Computed values

## tetragonal PtGa2Te4 [#87], temperature: 300
r2SCAN+rVV10 results
c-axis κ_lat at 300 K from first-principles Boltzmann transport (r²SCAN): 6.35 W/m·K

## Pb2GeTa4O13 [P1], temperature: 300
r2SCAN results
c-axis κ_lat at 300 K from first-principles Boltzmann transport (r²SCAN): 1.57 W/m·K

## monoclinic Zn2Ga2O5 [#8], temperature: 300
r2SCAN results
c-axis κ_lat at 300 K from first-principles Boltzmann transport (r²SCAN): 8.35 W/m·K

## tetragonal CdGa2SnP4 [#121], temperature: 300
r2SCAN+rVV10 results
c-axis κ_lat at 300 K from first-principles Boltzmann transport (r²SCAN): 24.59 W/m·K